Computed values

cubic Mg3Ni20B6 in Fm-3m was studied in GGA-PBEsol, where its magnetization M equals 0.0 Bohr magnetons per atom.
Within r²SCAN, monoclinic Dy2MgTiO6 in Pm is found to have a bulk modulus B0 of 153 GPa.
MgAl2SiAs4 in Cmcm was studied in r²SCAN, where its lattice contribution to the thermal conductivity at 300 K, maximized over direction (Boltzmann equation, r2SCAN functional) equals 15.59 W/m·K.
trigonal LiYCd2Te4 in P3m1 was studied in HSE, where its calculated smallest direct band-gap energy Eg,dir equals 1.90 eV.